Formula; Space group; System; Theory; Remark; Result; expt.
HfAl5; No. 65; +2% uniaxial deformation along [001]; DFT-PBEsol; -; "density of states within about 0.2 eV of the Fermi level 0.544 states/eV per atom; energy relative to the unstrained cell 1.678 meV/atom; uniaxial stress, positive in tension 1.752 GPa"; -
CdGa2O4; No. 74; -; r2SCAN+D4; -; hole mass (harmonic mean over directions) 1.218 m_e; -
Ca3S2Se; No. 164; (10-10)-plane biaxial strain: -1.2%; DFT-HSE06; -; calculated band gap 3.07 eV; -
LaYO3; P3m1; -2.25% biaxial strain in the (0001) plane; DFT-PBEsol; without LO-TO splitting; top optical phonon 491 cm⁻¹; -
PtCu2Al3; No. 65; -; DFT-r2SCAN; -; volume 13.5 Å³ per atom; -
ZnN6; No. 5; -; DFT-HSE06; doubtful: two programs disagree under PBEsol; energy of formation 0.48 eV per atom; ZnN6 (phase not stated): formation enthalpy 52 kcal/mol (298.15 K)
Rb4SeSO6; P3m1; -; r2SCAN+D3(BJ); -; energy of formation -1.76 eV per atom; -
AlBN2; R3m; at 5 GPa; DFT-r2SCAN; -; change in volume -1.820 %; -
Ta4CN; No. 119; -; DFT-PBEsol; -; lowest optical phonon at the zone centre (negative if imaginary) 125.4 cm⁻¹; -
SrCuLaSe3; No. 11; -; DFT-r2SCAN; -; mean electron mass 0.54 electron masses; -
CaO3; Aea2; -; SevenNet-0 (machine-learned potential); -; volume 12.9 Å³ per atom; -
Bi2GeO5; No. 36; (001)-plane biaxial strain: +1%; DFT-PBEsol; without LO-TO splitting; top optical phonon 797 cm⁻¹; -
Ti2BiAs3; No. 42; -; BEEF-vdW; -; density of states within about 0.4 eV of the Fermi level 0.377 states/eV per atom; -
diamond (C); -; (110)-plane biaxial strain: +3%; HSEsol; -; calculated band gap 4.86 eV; C (diamond, Fd-3m): band gap 5.45 eV (undoped)
Mg2ZnO3; No. 187; (0001)-plane biaxial strain: -1%; DFT-HSE06; -; calculated smallest direct gap 4.232 eV; -
Fr2MoOCl5; No. 107; -; DFT-PBEsol; -; mean electron mass 1.82 electron masses; -